| formula | symmetry | case | method | remark | result | measured |
|---|---|---|---|---|---|---|
| AsIn₄Sb₃ | #160 | - | GGA-PBEsol | - | unit cell dimension a 4.538 Å; lattice constant c 44.45 Å | - |
| O₄SiZn₂-II | - | Hᵢ (q = 0) center, relative to the pure elements, supercell of 28 atoms | DFT-LDA | doubtful: it includes the strain energy of another functional's geometry | ΔE_f 1.4 eV | - |
| Hf₃Se₈Zr | #12 | freestanding sheet, 1-layer | HSE06@PBE | - | E_vac − E_VBM 6.0 eV | - |
| W2Mo2S7Te | P3m1 | P substituting for S (site 1 of 7), 1 in 21 | r2SCAN+D3(BJ) | - | unit cell dimension a 3.219 Å; lattice constant c 24.91 Å; average of the 3 shortest interatomic distances from the doping site 2.411 Å; relative variation of the volume per atom -0.561 % | - |
| hexagonal WSi2 | P6222 | (0001) surface, 4.4 Å film | revTPSS | - | electron work function 4.3 eV | WSi2 (I4/mmm): work function = 4.62 eV |
| AlO₃Sc | #161 | Ge_Al center, substituted fraction x = 1/8 | r²SCAN | - | substitution energy 6.6 eV | - |
| CdMgSe₂(112̄0) slab | #156 | t_film = 4.3 Å | GGA-PBEsol | doubtful: it includes the strain energy of another functional's geometry | specific surface energy 0.3 J m-2 | - |
| MoNi₃(100) slab | #59 | t_film = 6.4 Å | PW91 | - | electron work function 4.8 eV | - |
| B11 TiAg | P4/nmm | (110) surface, 4.1 Å film | GGA-PBEsol | - | ⟨d_NN⟩ 2.725 Å; film thickness t from the outermost nuclear positions 1.995 Å; shortest interatomic distance 2.661 Å | - |
| Sn3Se2Te | Immm | neutral Se-on-Te antisite, 30-atom cell | r²SCAN | - | mean radial shift ⟨Δr⟩ of the defect's first neighbours (negative if inward) -0.092 Å; largest host-atom relaxation distance 0.133 Å | - |
| FeB-type TiSi | Pnma | (001) surface, 7.4 Å film | GGA-PBEsol | - | electron work function 4.1 eV | - |
| SnTe₂Zn | #160 | freestanding sheet, 1-layer | rev-vdW-DF2 | - | ⟨d_NN⟩ 2.730 Å; thickness excluding van der Waals radii 5.128 Å; unit cell dimension a 4.297 Å | - |